First-principles data

atomic F on the Ru/Si-terminated CsCl-type RuSi(110) surface, fluorine in the energetically favored site, area density 1.4 nm⁻² by rev-vdW-DF2 → h_F above the clean-surface top atomic plane 2.23 angstrom, r(F–nearest Si) 1.65 angstrom, q$_{Bader}$(F) -0.85 e
atomic F on the Ti(0001) surface, 1.9 F atoms/nm², most stable site by rev-vdW-DF2 (remark: magnetic, but relaxed without spin) → h_F above the clean-surface top atomic plane 1.26 angstrom, r(F–nearest Ti) 2.09 angstrom, q$_{Bader}$(F) -0.80 e